crystal & space group & case & functional & remark & result \\
\hline
atomic silicon adsorbed on the Si-terminated (101) surface of MoSi2 in the C11b structure & - & ideal cut, lowest-energy termination & PBEsol + transition-state theory with r2SCAN vibrations & the same calculation in r2SCAN missed its lab check on pure metals' adatoms; this ideal face wouldn't be stable in equilibrium & log10 of the defect diffusivity perpendicular to [010] in cm²/s at 300 °C -7.2 \\
IrSi & Pnma, #62 & vacancy on the Ir sublattice & PBEsol + transition-state theory with r2SCAN vibrations & the same calculation in r2SCAN missed its lab check on diffusion in compounds; the perfect crystal would probably distort at 0 K; a lower path may exist; the crystal distorts easily, so it may depend on the cell & log10 of the defect diffusion coefficient along the a axis in cm²/s at 300 °C -26.1 \\